DFT results

Crystal	Space group	Case	observed	Method	Remark	Formation energy [eV/atom]
orthorhombic Pd2ScSb	Immm	-	-	PBEsol+SOC	-	-0.85
ZnGa3	Cmmm	-	-	r2SCAN-L	doubtful: it includes the strain energy of another functional's geometry	0.13
triclinic Zn5Te2SSe2	P1	P1-ordered, unlike-pair fraction 50%	-	PBEsol	-	-0.57
cubic Cu3MoS4	P-43m	-	-	LAK	doubtful: it includes the strain energy of another functional's geometry	-0.55
Ni3In4Sn	P4mm	-	-	PBEsol	-	-0.10
trigonal Ga2TeSe	P-3m1	-	-	PET-OMAD-S+D3(BJ) (machine-learned potential)	-	-0.36
orthorhombic Y2CsF7	Cmmm	-	-	PBEsol	-	-3.92
rhombohedral CaSrNI	R-3m	-	-	PBEsol	-	-1.29
CuGaTe2	Pm	-	CuGaTe2 (I-42d): formation enthalpy -168.2 kJ/mol	LDA	doubtful: it includes the strain energy of another functional's geometry	-0.11
orthorhombic RhTa	Pmma	-	-	PBEsol	-	-0.48
rhombohedral YLiPo2	R-3m	-	-	HSE06	doubtful: it includes the strain energy of another functional's geometry	-1.28
CaNS3	R-3	-	-	r2SCAN+rVV10	doubtful: it includes the strain energy of another functional's geometry	-0.57
orthorhombic Al2GaPdIr2Hf3	Amm2	-	-	LAK	-	-0.95
cubic AlPd3	Pm-3m	-	-	r²SCAN	-	-0.61
monoclinic SnNaPO5	C2/c	-	-	r²SCAN	-	-2.28
Mg4Be3S6Se	R3m	-	-	r²SCAN	-	-1.31
tetragonal TaSrO3	I4/mcm	-	-	r²SCAN	-	-3.15
orthorhombic Sr3BaO4	Cmmm	-	-	MACE-MPA-0 (machine-learned potential)	-	-2.77
trigonal TiZr3As4	P3m1	-	-	LDA	doubtful: it includes the strain energy of another functional's geometry	-1.20
trigonal CoPtPdTe6	P312	-	-	MS-B86bl	doubtful: it includes the strain energy of another functional's geometry	-0.38
rhombohedral Pb2CuLiCl6	R3	-	-	r²SCAN	doubtful: it includes the strain energy of another functional's geometry	-1.32
Hf5SnSi2	I4/mcm	-	-	r²SCAN	-	-0.66
tetragonal Sn5AgSb4	I4/mmm	-	-	LDA	doubtful: it includes the strain energy of another functional's geometry	0.05
monoclinic IrAsO4	C2/c	-	-	r²SCAN	-	-0.95